Q: What does r2SCAN give for Ni1 Sb4 Sn1 Zr10 (space group #97)?
A: The principal component of the electric field gradient at the antimony site is 11.8 ×10²¹ V/m², the antimony electric field gradient (EFG) asymmetry parameter is 0.91, the Sb NQCC (absolute value) is 155 MHz and the highest ν_NQR(Sb) is 41.6 MHz.

Task: estimate the r2SCAN result for Ga3 Hf1 Rh4 (space group #123).
Answer: plasma frequency ωp 4.22 eV, RMS Fermi velocity 5.30 ×10⁵ m/s, ρ0 × λ 15.4 ×10⁻¹⁶ Ω m², min. plasma freq. 3.39 eV, largest principal plasma frequency 5.53 eV and ρλ product along the best axis 9.05 ×10⁻¹⁶ Ω m²

Task: estimate the r2SCAN result for Au1 Hf2 Ta1 (space group #123).
Answer: Ta NQCC (absolute value) 2179 MHz and highest ν_NQR(Ta) 467 MHz

Task: estimate the r2SCAN result for Fe1 Rh2 Ta1 (space group #123).
Answer: ⟨V_Bader⟩(Ta) 12.7 Å^3, ⟨V_Bader⟩(Fe) 11.2 Å^3 and ⟨V_Bader⟩(Rh) 16.5 Å^3

Q: What does r2SCAN give for Nb2 O6 Sn1 (space group #160)?
A: The band gap pressure coefficient is -54.7 meV/GPa, the computed V(dE_g/dV) is 3.37 eV, the computed aV (lowest direct gap) is 3.17 eV and the bulk modulus under hydrostatic loading is 61.6 GPa.

Task: estimate the r2SCAN result for Ag2 Au2 Ga3 (space group #12).
Answer: 11 component of the elastic stiffness tensor in Voigt notation 151 GPa, 12 component of the elastic stiffness tensor in Voigt notation 72.2 GPa, 13 component of the elastic stiffness tensor in Voigt notation 67.6 GPa, 22 component of the elastic stiffness tensor in Voigt notation 127 GPa, 23 component of the elastic stiffness tensor in Voigt notation 82.3 GPa and 33 component of the elastic stiffness tensor in Voigt notation 96.0 GPa

Q: What does HSE06 give for Cl6 Sc1 Sr1 Tl1 (space group #163)?
A: The computed bandgap is 4.47 eV.

Task: estimate the r2SCAN result for Ca1 Ge2 In2 (space group #164).
Answer: plasma frequency ωp 1.66 eV, RMS Fermi velocity 5.20 ×10⁵ m/s, ρ0 × λ 103 ×10⁻¹⁶ Ω m², min. plasma freq. 1.25 eV, largest principal plasma frequency 1.83 eV and ρλ product along the best axis 91.9 ×10⁻¹⁶ Ω m²

Q: What does r2SCAN give for LaSc2MgPd4 (space group R-3m)?
A: The energy width ΔE of the hyperbolic window is 0.00 eV and the average interband contribution to Im(ε) in the 800–2500 nm range is 51.

Task: estimate the r2SCAN+rVV10 result for La4GeAs2Se (space group P2/m).
Answer: La 5d orbital occupancy per atom 1.9, La 4f orbital occupancy per atom 0.2, occupied La 4f band centre relative to EF -1.54 eV, Ge 4s orbital occupancy per atom 1.4, occupied Ge 4s band centre relative to EF -7.18 eV and Ge 4p orbital occupancy per atom 3.1

Q: What does r2SCAN give for ErFe2Si2 (space group I4/mmm)?
A: The average interband contribution to Im(ε) in the 800–2500 nm range is 27.

Task: estimate the r2SCAN+rVV10 result for Hg1 O3 V1 (space group #2).
Answer: 45 component of the elastic stiffness tensor in Voigt notation 13.4 GPa, 46 component of the elastic stiffness tensor in Voigt notation -10.2 GPa and 56 component of the elastic stiffness tensor in Voigt notation -7.7 GPa

Task: estimate the r2SCAN result for Sc5SiS5 (space group C2/m).
Answer: 11 component of the elastic stiffness tensor in Voigt notation 158 GPa, 12 component of the elastic stiffness tensor in Voigt notation 31.2 GPa, 13 component of the elastic stiffness tensor in Voigt notation 46.3 GPa, 22 component of the elastic stiffness tensor in Voigt notation 207 GPa, 23 component of the elastic stiffness tensor in Voigt notation 32.4 GPa and 33 component of the elastic stiffness tensor in Voigt notation 170 GPa

Q: What does r2SCAN give for Ag1 Ba6 Ni1 (space group #163)?
A: The density of states at the Fermi energy is 0.70 per eV per atom.

Q: What does r2SCAN give for Be2 Nd2 O7 Si1 (space group #113) (remark: 4f levels left out)?
A: The computed aV (lowest direct gap) is -1.28 eV and the bulk modulus under hydrostatic loading is 166 GPa.

Task: estimate the r2SCAN result for Ag4 Al3 Ca2 Zn1 (space group #115).
Answer: principal component of the electric field gradient at the calcium site 0.84 ×10²¹ V/m², calcium electric field gradient (EFG) asymmetry parameter 0.27, Ca NQCC (absolute value) 0.833 MHz, highest ν_NQR(Ca) 0.177 MHz, principal component of the electric field gradient at the zinc site 1.59 ×10²¹ V/m² and zinc electric field gradient (EFG) asymmetry parameter 0.00